DFT results

Crystal & System & Functional & Remark & Bond-averaged F–Zn ICOHP for added F with 3-fold Zn coordination and at least one bonded Zn more than 0.6 Å above it [eV] & Mean ICOBI per F–Zn bond for added F coordinated to 3 Zn and lying more than 0.6 Å below at least one of them \\
\hline
fluorinated wurtzite-phase ZnO(10$\bar{1}$0) in a rearranged configuration carrying F, with O atoms replaced at an areal density of 3.0 nm⁻², each by 2 F & periodic surface cell, 1.34 nm² in area & r2SCAN+rVV10 & a rebuilt layer, which a real surface needn't reach; from a provisional projection & -1.08 & 0.11 \\